Calculated properties

Si–C bond cleavage by aqueous F⁻ in the low-k organosilicate cluster model Si(OH)<sub>2</sub>F-CH<sub>3</sub> (3 further explicit waters, etchant at 1 mol/L, associative path) was studied in r2SCAN-D4/SMD//B3LYP-D4 (remark: this method missed its lab check; the change with temperature is unreliable), where its log10 of the pseudo-first-order Eyring rate constant per bond in s⁻¹ at 80 °C and 1 mol/L etchant equals -11.4.

Within PBE0-D3(BJ)/SMD//B3LYP-D4, the aqueous cleavage of the Ge-H bond of GeH(GeH3)2-H (a cluster model of germanium) by OH⁻ (4 further explicit waters, etchant at 1 mol/L, direct path with no adduct) (remark: this method missed its lab check; the change with temperature is unreliable; ωB97M-V's barriers for Ge and SiGe are far above those from measured etch rates) is found to have a log10 of the pseudo-first-order Eyring rate constant per bond in s⁻¹ at 80 °C and 1 mol/L etchant of -6.6.

Within LC-ωPBE-D3(BJ)/SMD//B3LYP-D4, the aqueous cleavage of the Si-F bond of Si(SiH3)3-F (a cluster model of silicon after a halogen's etch) by HO2⁻ (keeping its O-O bond) (3 further explicit waters, etchant at 1 mol/L, associative path) (remark: this method missed its lab check; the change with temperature is unreliable) is found to have a log10 of the pseudo-first-order Eyring rate constant per bond in s⁻¹ at 80 °C and 1 mol/L etchant of 5.7.

Within PBE0-D3(BJ)/SMD//B3LYP-D4, Si-Si bond cleavage in Si(SiH<sub>3</sub>)F<sub>2</sub>-SiH<sub>3</sub> (a cluster model of silicon) by HF in aqueous solution (4 further explicit waters, etchant at 1 mol/L, associative path) (remark: this method missed its lab check; the change with temperature is unreliable) is found to have a log10 of the pseudo-first-order Eyring rate constant per bond in s⁻¹ at 80 °C and 1 mol/L etchant of 0.5.